{"compound": "Co3Pt4Ni2", "space_group": "No. 12", "system": "(100) face, film 7.8 angstroms in thickness", "method": "DFT (r2SCAN)", "magnetic moment [μB/atom]": 1.07}
{"compound": "ScHfPd6", "space_group": "P63/mmc", "system": "neutral Hf vacancy, 32-atom cell, from the pure elements", "method": "DFT (LDA)", "remark": "doubtful: it includes the strain energy of another functional's geometry", "formation energy [eV]": 6.48}